With DFT (PBEsol), we obtain for Co6 Fe2 Pt1 [No. 12] a density of 10.90 g/cm³, a mean distance to the nearest neighbour of 2.443 Å, a lattice constant a of 7.954 Å, a lattice constant b of 3.541 Å, a lattice constant c of 7.544 Å and a β of the conventional cell of 108.7 °. Calculations on Pd3 Pt12 V1 [No. 123] with PET-OMat-S (machine-learned potential) yield an elastic constant C44 of 76.35 GPa and a Poisson's ratio (Hill average) of 0.384. With DFT (PBEsol), we obtain for a neutral interstitial O atom (O_i) in Co3 Pd1 [No. 123] (calculated in a cell of 32 atoms) a density of states within about 0.4 eV of the Fermi level of 1.075 states/eV per atom, a spin polarisation near the Fermi level of -61.76 %, a net spin moment of the cell of 43.48 μB and a largest spin moment on one atom of 1.796 μB. With TM, we obtain for a (010)-oriented Ag1 Mn1 O2 surface [No. 12] (slab thickness = 8.6 Å) (remark: not the ground state) a largest spin moment on one atom of 3.686 μB. With HSE06 hybrid DFT, we obtain for an Al-on-Ga substitution (Al_Ga) (site 2 of 6) in As1 Ga3 P2 [No. 156] (1 out of 24) (remark: doubtful: it includes the strain energy of another functional's geometry) a substitution energy of -0.41 eV. With r2SCAN+SOC, we obtain for a (11-20)-oriented Ga5 Sr1 surface [No. 191] (slab thickness = 4.6 Å) (remark: doubtful: it includes the strain energy of another functional's geometry) a surface energy of 0.60 J/m². With r2SCAN meta-GGA, we obtain for a F-on-O substitution (F_O) (site 3 of 4) in Mo1 O8 Ti1 V2 [No. 35] (1 out of 16) a lattice constant a of 6.561 Å, a lattice constant b of 6.527 Å, a lattice constant c of 5.873 Å, a mean distance from the doped site to its 3 nearest neighbours of 2.106 Å and a change in volume per atom of 1.153 %. With BEEF-vdW, we obtain for P substituting for Cu in Sr2CuO3 [Immm] (1 in 5) a density of states within about 0.4 eV of the Fermi level of 0.119 states/eV per atom. Calculations on Al1 Cd4 S12 Zn7 [No. 156] (two widely spaced dopants) with MACE-MPA-0+D3(BJ) (machine-learned potential) yield an interaction energy of the pair (negative for attraction) of 0.104 eV. Calculations on a neutral Ti-on-Ta antisite (site 2 of 4) in Ta5Ti3C8 [C222] (32-atom cell, from the pure elements) with r2SCAN+SOC (remark: doubtful: it includes the strain energy of another functional's geometry) yield a defect formation energy of -0.69 eV. With DFT (PBEsol), we obtain for a Gd-on-Ba substitution (Gd_Ba) in NiAs-type BaO (1 out of 18) a lattice constant a of 3.727 Å, a lattice constant c of 6.493 Å, a mean distance from the doped site to its 6 nearest neighbours of 2.385 Å and a change in volume per atom of -1.708 %. Calculations on CaZnSO [Pmm2] with DFT (PBEsol) yield a mean distance from S to its 6 nearest neighbours of 2.615 Å. Calculations on a (110)-oriented Al4 Ni1 surface [No. 139] (slab thickness = 3.9 Å) with r2SCAN meta-GGA yield a density of states within about 0.2 eV of the Fermi level of 0.524 states/eV per atom. With r2SCAN+D3(BJ), we obtain for a sheet of TiSe2 [P63/mmc] (3 layers) a mean distance to the nearest neighbour of 2.554 Å, a height between the outermost atoms of 15.36 Å and a mean spacing of the layers of 6.146 Å. Calculations on Al3 Mg2 Rh1 [No. 166] with DFT (PBEsol) yield a bulk modulus of 97 GPa. With r2SCAN meta-GGA, we obtain for the (100) surface of MgCu2SiSe4 [I-42m] (8.5 Å film) (remark: doubtful: the cells may differ in a second way, such as a distortion that only some of them made, so their differences needn't come from the stated change) an ionization potential of 5.47 eV. Calculations on Al10 As10 Ga1 In1 Sb2 [No. 42] with HSE06 hybrid DFT yield a theoretical band gap of 1.48 eV. With DFT-LDA, we obtain for a Rh-on-Ag substitution (Rh_Ag) in L12 Pt3Ag [No. 221] (1 out of 8) a density of states within about 0.4 eV of the Fermi level of 1.037 states/eV per atom. Calculations on a neutral vacant Rb site (Va_Rb) in I3 K2 Rb1 [No. 164] (calculated in a cell of 24 atoms) with DFT (PBEsol) (remark: doubtful: the moment doesn't fit the electron count, so bands are partly filled on this k-mesh) yield a theoretical widest gap near the Fermi level of 3.893 eV and a theoretical gap between filled and empty levels of 0.000 eV. Calculations on neutral Pd on the Y site (Pd_Y) in Al3 Pd4 Y1 [No. 166] (relative to the pure elements, supercell of 32 atoms) with HSE06 hybrid DFT (remark: doubtful: it includes the strain energy of another functional's geometry) yield a defect formation energy of 1.97 eV. Calculations on a (100)-oriented O6 Sr2 Ti1 Zr1 surface [No. 87] (slab thickness = 8.4 Å) with HSE06 hybrid DFT yield an electron affinity of 2.52 eV. With r2SCAN+D3(BJ), we obtain for an As-on-Se substitution (As_Se) (site 7 of 8) in Mo3 Se8 Ta1 [No. 6] (with 12.5% arsenic) (remark: doubtful: the average over energy may be far from the value at the Fermi level itself, and can even change the other way) a density of states within about 0.4 eV of the Fermi level of 0.377 states/eV per atom. Calculations on a neutral Rh vacancy (site 3 of 3) in Ca2Rh4Sn3Sb [P-4m2] (30-atom cell) with HSE06 hybrid DFT yield a density of states within about 0.4 eV of the Fermi level of 0.377 states/eV per atom. Calculations on an As-on-Te substitution (As_Te) in Au1 K1 Te1 [No. 194] (1 out of 8) with DFT-LDA yield a theoretical gap between filled and empty levels of 0.000 eV. Calculations on Ag2 Al15 Ni1 Ti3 [No. 8] with HSE06 hybrid DFT yield a theoretical band gap of 0.00 eV. Calculations on a neutral vacant O site (Va_O) (site 2 of 2) in Ni3 O6 Pt1 [No. 146] (calculated in a cell of 40 atoms) with DFT (PBEsol) yield a net spin moment of the cell of 0.000 μB and a largest spin moment on one atom of 1.203 μB. Calculations on a (100)-oriented Ti1 V1 W1 surface [No. 129] (slab thickness = 6.2 Å) with HSE06 hybrid DFT (remark: doubtful: it includes the strain energy of another functional's geometry) yield a surface energy of 2.72 J/m². Calculations on a neutral H interstitial in VSi2 [I4/mmm] (27-atom cell) with HSE06 hybrid DFT yield a density of states within about 0.4 eV of the Fermi level of 0.304 states/eV per atom. With HSE06 hybrid DFT, we obtain for a (11-20)-oriented Ba1 Bi1 H1 Mg1 surface [No. 156] (slab thickness = 9.6 Å) an ionization potential of 4.44 eV. With HSE06 hybrid DFT, we obtain for a substitutional Si dopant (Si_Rh) in Rh [No. 225] (1 out of 27) a density of states within about 0.4 eV of the Fermi level of 0.864 states/eV per atom. Calculations on kotulskite (PdTe) with DFT (PBEsol) yield a density of states within about 0.4 eV of the Fermi level of 0.510 states/eV per atom. Calculations on a Bi-on-Mo substitution (Bi_Mo) (site 1 of 2) in Mo2 S8 Ta1 Zr1 [No. 25] (1 out of 4) with r2SCAN+D3(BJ) yield a substitution energy of 3.87 eV.